{"compound": "elementary step BC* → C* + B* over the aluminum-terminated (110) facet of Al3Ta", "method": "harmonic transition-state theory on r2SCAN+rVV10//rev-vdW-DF2", "remark": "the same calculation in rev-vdW-DF2 missed its lab check on barriers", "log10(kf/s⁻¹) at 200 °C": -11.4, "log10(kf/s⁻¹) at 300 °C": -7.2, "log10(kf/s⁻¹) at 400 °C": -4.2, "log10 kb (s⁻¹ per site, unit coverages) at 300 °C": 8.1}
{"compound": "amorphous mixed oxide of indium, gallium and zinc in the atomic proportions 10:1:1", "system": "14 O atoms (those within 4 Å of the defect) at an O vacancy holding one H (charge +1; as H on metal; the missing O was bonded to 4 In; nearest metals In at 2.0 Å, In at 2.3 Å, In at 2.6 Å, In at 2.7 Å and Ga at 3.4 Å)", "method": "DFT (r2SCAN)", "remark": "not checked against measurements; a learned potential made the glass; without the cell's charged background, about 0.2 eV higher per unit of positive charge", "average initial-state O 1s BE shift vs. the same atoms in the defect-free cell [eV]": 0.11}
{"compound": "W interstitial in a-Ru72B28", "system": "initial guess: largest voids, structure relaxed, mean across sites", "method": "DFT (r2SCAN)", "remark": "not checked against measurements; a learned potential made the glass", "E_sol (ref. bulk W) [eV]": 0.79, "solution energy at the transition state of the lowest-barrier hop (bulk W reference) [eV]": 2.68}
{"compound": "amorphous SiO2 with 4.1 OH per nm²", "system": "reaction [CH3O3S]* + Hf(NMe2)4 → NMe2* + [CH3O3S]Hf(NMe2)3 (Hf(NMe2)4 = tetrakis(dimethylamido)hafnium) at a full inhibitor layer of methanesulfonic acid (bound by MeSO3H + OH* → CH3SO3* + H2O; 3.4 per nm²), less one molecule per cell,, 1.45 nm² cell", "method": "HSE06-D3(BJ)//r2SCAN+rVV10", "remark": "not checked against measurements; one patch of a glass that a learned potential made; the slab has a lower form", "energy of the adsorbed products relative to the separated reactants [eV]": -1.21}
{"compound": "the reaction SiCl2N(C(CH3)(NCH3))(CH3)* → Me-amd* + SiCl2* on Si-terminated CoSi2(111)", "system": "Me-amd: N,N'-dimethylacetamidinate", "method": "RPBE//rev-vdW-DF2", "activation energy from the adsorbed reactant [eV]": 0.81}
{"compound": "TiB2", "space_group": "P6/mmm", "system": "Cu_i diffusion", "method": "RPBE on r2SCAN geometries", "remark": "not checked against measurements; may not be converged with the cell's size", "E_sol of Cu at the highest saddle point (μ_Cu = E_bulk) [eV]": 8.92}
{"compound": "uncovered (0001) face of ruthenium", "system": "O atom (bonded to O, and to Ru of the surface) of intact adsorbed O2, at a coverage of 0.99/nm²", "method": "PBEsol ΔSCF on r2SCAN+rVV10 geometries", "remark": "at best metastable, as a reacted form is lower", "O 1s core-level binding energy (CLBE, Fermi-level reference, aligned to one measured peak) [eV]": 530.50}
{"compound": "a free-standing (101) film of 6 cation layers cut from tetragonal (P42/nmc) HfO2", "system": "indexed on a 3.6 × 3.6 × 5.2 Å cell, 1×2 cell, bare, doped with 2 Al for Hf and 1 O vacancy per 89 Å² cell, dopants in the outermost cation layer", "method": "LDA on r2SCAN+rVV10 geometries", "remark": "the same calculation in r2SCAN+rVV10 missed its lab check; the doped film is only metastable with the dopants in the middle", "E_seg (referenced to the film center, negative if favorable) [eV per Al]": -0.195}
{"compound": "AlN", "space_group": "F-43m", "system": "B on Al's site at the intrinsic stacking fault on (111), charge 0, relative to its site in the bulk", "method": "r2SCAN (VASP)", "remark": "not checked against measurements", "site energy at 0.3 Å from the fault center toward the cation face (hexagonal stacking) [eV]": -0.074, "relative defect energy ΔE at a hexagonal (h) site 2.2 Å from the fault mid-plane towards the anion-polar face [eV]": -0.056, "segregation energy in a cubic-stacked layer 2.8 Å from the fault centre towards the cation face [eV]": -0.016, "site energy at 4.7 Å from the fault center toward the anion face (cubic stacking) [eV]": 0.003, "site energy at 12.3 Å from the fault center toward the anion face (cubic stacking) [eV]": 0.000}
{"compound": "wurtzite Al0.75Sc0.25N with Be on 4.17% of the cation sites and O on 4.17% of the anion sites", "system": "stress-free, one quasi-random Al34Sc12Be2N46O2 cell, uniform polarization reversal through the layered hexagonal structure", "method": "DFT-PBEsol", "remark": "not checked against measurements", "polarisation switching barrier [meV per formula unit]": 88.5, "ΔE(reversed − initial), same dopant site occupancy [meV per formula unit]": 5.5, "½ΔP on switching, c-axis component [μC/cm²]": 113.4}
{"compound": "gas-phase reaction SnF4(NCMe) → SnF4 + MeCN", "system": "NCMe: acetonitrile", "method": "r2SCAN-D4//PBE0-D3(BJ)", "remark": "not checked against measurements", "BDE at 298 K [kJ/mol]": 75.7}
{"compound": "gas-phase dissociative ionization e⁻ + SiH3(NHtBu) → SiH3⁺ + NHtBu + 2 e⁻", "method": "B2GP-PLYP-D3(BJ)//ωB97X-D3(BJ)", "remark": "not checked against measurements", "thermodynamic energy threshold E_thr at 0 K [eV]": 12.10}
{"compound": "an isolated pair of neutral I and Os atoms", "system": "lowest electronic state found", "method": "scalar-relativistic r2SCAN", "HOMO eigenvalue at an interatomic distance of 1.5 Å [eV]": -4.38, "HOMO eigenvalue at an interatomic distance of 1.6 Å [eV]": -4.98, "HOMO eigenvalue at an interatomic distance of 1.8 Å [eV]": -5.01, "HOMO eigenvalue at an interatomic distance of 2 Å [eV]": -4.77, "HOMO eigenvalue at an interatomic distance of 2.2 Å [eV]": -4.72, "HOMO eigenvalue at an interatomic distance of 2.4 Å [eV]": -4.78}
{"compound": "hexagonal GaN", "system": "V_N–Sc_Ga center, total spin moment of 1 μB in the +2 charge state and 0 μB in the +1 charge state", "method": "DD-r2SCAN", "(+2/+1) level relative to the valence band maximum [eV]": 0.66, "(+2/+1) level's depth below the conduction band minimum [eV]": 3.03}
{"compound": "WOF(a) → WF(a) + O(a) on the Si-terminated (112) face of the tetragonal polymorph of WSi2", "method": "harmonic transition-state theory on RPBE//rev-vdW-DF2", "remark": "the surface itself rearranges", "log10 kb (s⁻¹ per site, unit coverages) at 300 °C": 4.3}
{"compound": "gas-phase reaction HfI4 + Si(OSiH3)3 → HfI3 + SiI(OSiH3)3", "system": "second reactant: a molecular model of an E′ centre, which is a threefold Si with an unpaired electron; surface modeled: silica", "method": "ωB97M-V//ωB97X-D3(BJ)", "remark": "not checked against measurements; strong spin-orbit coupling is left out", "H(products) − H(reactants) at 298 K [kJ/mol]": -9.2, "reaction Gibbs free energy (T = 100 °C, p = 1 bar) [kJ/mol]": -8.8, "reaction Gibbs free energy (T = 200 °C, p = 1 bar) [kJ/mol]": -9.6, "reaction Gibbs free energy (T = 300 °C, p = 1 bar) [kJ/mol]": -10.6, "reaction Gibbs free energy (T = 400 °C, p = 1 bar) [kJ/mol]": -11.8}
{"compound": "scandium and tantalum co-doped tetragonal-phase Hf0.5Zr0.5O2 (P42/nmc), at 6.25% and 6.25% of cation sites, respectively", "system": "σ = 0, single SQS configuration, Hf14Zr14Sc2Ta2O64", "method": "DFT-PBEsol", "remark": "not checked against measurements", "short lattice constant of the pseudocubic cell [Å]": 5.050, "intermediate-length cell edge in the pseudocubic setting [Å]": 5.053, "pseudocubic long-axis length [Å]": 5.173}
{"compound": "zinc-blende GaP", "system": "Zn_Ga–O_P center, total spin moment of 1 μB in the -1 charge state and 0 μB in the -2 charge state", "method": "DFT (r2SCAN)", "remark": "one charge is never the lowest (negative U); the pair isn't bound at some charges; such energies were too low in their lab check", "optical ionization energy (vertical) for electron detrapping from charge -2 [eV]": 1.34, "vertical emission energy for radiative hole capture at charge state -2 [eV]": 0.51}
{"compound": "diamond cubic Si", "space_group": "Fd-3m", "system": "interstitial Ru, charge +1, spin 1/2, about D2d symmetry, nucleus: Si with 4 Si at 2.35 to 2.37 Å, 4.51 Å from the atom with the most spin, mean of 8 alike", "method": "hybrid DFT (HSE06)", "local spin population from Voronoi analysis [electrons]": 0.002}
{"compound": "normal Al-O bond near the interface of a-Al2O3 on a-In3GaZn2O8", "system": "2.8 Å into the amorphous Al2O3 from interface 2, total charge 0, reaction: Al-O + H2 → Al-H + H-O", "method": "RPBE", "remark": "one path at one site in one model; not checked against measurements", "barrier for the forward reaction [eV]": 0.72}
{"compound": "pristine am-InGaZnO4 surface", "system": "surface O atom (bonded to Ga and In, and to Si of the adsorbate; 0.1 Å below the adsorbate-free surface's top heavy atom) beside intact adsorbed SiH3(NMe2), at a coverage of 0.86/nm²", "method": "HSE06 ΔSCF on r2SCAN+rVV10 geometries", "remark": "its lab check passed, but had no case like this; one small patch, and a learned potential made the glass; at best metastable, as a reacted form is lower", "O 1s XPS peak position on a binding-energy scale zeroed at the adsorbate-free surface's vacuum level and calibrated with one measured line [eV]": 536.87, "O 1s chemical shift referenced to the substrate's own O 1s line [eV]": 0.82}
{"compound": "zinc-blende AlSb", "system": "Ge_Sb defect, q = -1, defect density 1×10²⁰ cm⁻³, without phonon-carrier scattering", "method": "r2SCAN + T-matrix and Boltzmann transport", "remark": "this method missed its lab check on dopants that give free carriers; the defect's scattering is probably a little low", "⟨τph-def⁻¹⟩ at 0.5 THz (IFC perturbation only) [ns⁻¹]": 0.0012, "⟨τph-def⁻¹⟩ at 1 THz (IFC perturbation only) [ns⁻¹]": 0.031, "⟨τph-def⁻¹⟩ at 1.5 THz (IFC perturbation only) [ns⁻¹]": 0.55, "⟨τph-def⁻¹⟩ at 2 THz (IFC perturbation only) [ns⁻¹]": 3.2, "⟨τph-def⁻¹⟩ at 3 THz (IFC perturbation only) [ns⁻¹]": 3.2}
{"compound": "the aqueous cleavage of the Si-Sn bond of Si(OH)3-SnH3 (a cluster model of SiGeSn) by F⁻", "system": "3 further explicit waters, etchant at 1 mol/L, associative path", "method": "ωB97M-V/SMD//B3LYP-D4", "remark": "this method missed its lab check", "ΔG‡ at 25 °C (maximum rise in G from the reactants or any prior minimum) [kJ/mol]": 37.4, "base-10 logarithm of the per-bond Eyring rate in s⁻¹ at 25 °C and an etchant concentration of 1 mol L⁻¹": 6.2}
{"compound": "beta-Si3N4", "space_group": "P6_3/m", "system": "Pb_Si defect", "method": "hybrid DFT (HSE06)", "remark": "spin-orbit coupling matters here, and is left out; the host's gap may be too narrow", "(0/-2) level relative to the valence band maximum [eV]": 3.23, "(0/-2) level's depth below the conduction band minimum [eV]": 2.54}
{"compound": "monoclinic HfO2", "space_group": "P2_1/c", "system": "Rh_i defect, total spin moment of 1 μB in the 0 charge state and 0 μB in the -1 charge state", "method": "hybrid DFT (HSE06)", "remark": "one charge is never the lowest (negative U); the host also self-traps holes; such energies were too low in their lab check", "vertical emission energy for radiative hole capture at charge state -1 [eV]": 2.83}
{"compound": "gas-phase reaction Si(CF3)(OMe)3 → Si(OMe)3 + CF3", "method": "a collision-limit estimate on r2SCAN-D4//PBE0-D3(BJ)", "remark": "not checked against measurements", "log10 of the upper limit to the high-pressure-limit rate constant (s⁻¹) at 200 °C": -19.7, "log10 of the upper limit to the high-pressure-limit rate constant (s⁻¹) at 300 °C": -12.8, "log10 of the upper limit to the high-pressure-limit rate constant (s⁻¹) at 400 °C": -8.0}
{"compound": "regular Hf-O bond near the interface of amorphous HfO2 on monolayer WSe2", "system": "2.4 Å into the amorphous HfO2 from interface 1, total charge 0, reaction: Hf-O + H2O → Hf-OH + H-O", "method": "RPBE + transition-state theory with a kT/h prefactor", "remark": "one path at one site in one model; not checked against measurements", "lg(kf/s⁻¹), ZPE-corrected, at 125 °C": 1.0, "lg(kf/s⁻¹), ZPE-corrected, at 400 °C": 6.1}
{"compound": "TiHCl adsorbed on the N/Ti termination of TiN(100)", "method": "RPBE//rev-vdW-DF2", "remark": "the same calculation in rev-vdW-DF2 missed its lab check", "E_f relative to Ti(s) and HCl(g) [eV]": -1.06}
{"compound": "Si_Ni at the Σ5 (210)[001] STGB of CsCl-type NiAl", "system": "one segregated atom for every 0.73 nm² of boundary", "method": "DFT-PBEsol", "remark": "not checked against measurements", "segregation energy at the most stable site, relative to a substitutional site in bulk NiAl (negative = favorable segregation) [eV]": -1.29}
{"compound": "arsenic dangling bond with two Ga back-bond neighbors near the interface between Al2O3 and As-terminated GaAs(001)", "system": "0.7 Å into the GaAs from interface 1, the upper As-terminated (001) face of GaAs against Al2O3, total charge 0, reaction: As• + H2 → As-H + H", "method": "r2SCAN + harmonic transition-state theory", "remark": "one path at one site in one model; a route with other bond changes is lower; the released atom ends up bonded, not free; only H's modes are counted; no tunnelling; not checked against measurements", "hydrogen-to-deuterium isotope effect on the forward reaction rate at 125 °C": 3.8, "hydrogen-to-deuterium isotope effect on the forward reaction rate at 400 °C": 2.6}
{"compound": "Si2ON2", "space_group": "Cmc2_1", "system": "Pb_Si defect, dopant-favourable growth limit, (Δμ_Pb, Δμ_Si) = (0, -1.69) eV with respect to the elements", "method": "r2SCAN with HSE06 band edges", "remark": "not converged with the cell's size; not checked against measurements", "defect formation energy ΔHD,q (q = 0, EF = EV) [eV]": 5.64, "defect formation energy ΔHD,q (q = -2, EF = EV) [eV]": 13.12, "formation energy with the Fermi level at midgap [eV]": 5.64}
{"compound": "gaseous ZrCl", "method": "PBE0-D3(BJ)", "remark": "spin-orbit coupling is treated only roughly; a ground state's spin is unsure", "Zr-Cl internuclear separation (center-ligand) [Å]": 2.345, "IAO atomic charge at the Zr centre [e]": 0.41, "Q_Bader of the central Zr [e]": 0.69}